Simulation summary

- HfZrN2Br2, sheet, +3% uniaxial strain in its plane, at right angles to a shortest lattice vector: r²SCAN electron effective mass 0.57 electron masses
- Yb2RbTlS2Se2 in R3m, -1.2% biaxial strain in the (0001) plane: r²SCAN (remark: doubtful) density of states within about 0.2 eV of the Fermi level 1.493 states/eV per atom
- TiMoN2 (titanium molybdenum nitride) in P-3m1, #164, P-3m1 ordered phase, 62% dissimilar pairs: GGA-PBE formation energy -0.99 eV per atom
- HfSiC2 in P-4m2, #115: PET-OMat-S (machine-learned potential) elastic constant C44 4.13 GPa
- βII-lithium orthovanadate: TPSS (remark: doubtful: it includes the strain energy of another functional's geometry) formation energy -2.35 eV per atom
- YGa2AlN4 (yttrium gallium aluminum nitride) in Pm, #6: GGA-PBEsol volume 12.6 Å³ per atom
- Cs2Cd2I3Br3 in R-3m: SevenNet-0 (machine-learned potential) volume 39.6 Å³ per atom
- CoF (cobalt monofluoride) in Fm-3m, #225, pressure: 10 GPa: LDA lattice constant a 4.275 Å, density 6.624 g/cm³, mean distance to the nearest neighbour 2.138 Å, mean distance from the Co site to its 6 nearest neighbours 2.138 Å